Computed values

We ran optB88-vdW//r2SCAN+rVV10 on the reaction Ru(tmm)(CO)3 → Ru(tmm)(CO)2* + CO* (Ru(tmm)(CO)3 = tricarbonyl(trimethylenemethane)ruthenium) at a full inhibitor layer of butanal (bound by butanal → C4H7O* + ½ H2; 3.8 per nm²), less one molecule per cell, on clean Ru(0001) surface (1.57 nm² cell) (remark: not checked against measurements; the inhibitors move aside, over an unknown barrier) and found that its reaction energy (from the separated reactants to the adsorbed products) is -1.54 eV. When the gas-phase dissociation HfF(NMe2) → Hf(NMe2) + F is calculated with r2SCAN-D4//ωB97X-D3(BJ) (remark: not checked against measurements), the bond dissociation energy at 0 K is 6.73 eV. When the gas-phase abstraction reaction of H atoms with HfI4 to give HfI3 and HI is calculated with ωB97X-D3(BJ), the Hf-I distance (reacting bond in the first reactant) is 2.64 Å, the Hf-I Mayer bond order (reacting bond in the first reactant) is 1.26 and the Hirshfeld charge on the Hf in the first reactant is 0.39 e. We ran r2SCAN+rVV10//rev-vdW-DF2 on SiH2I2* → SiHI2* + H* on the Si-terminated CoSi2(111) surface (remark: not checked against measurements) and found that its reaction energy (each species adsorbed separately) is -1.42 eV.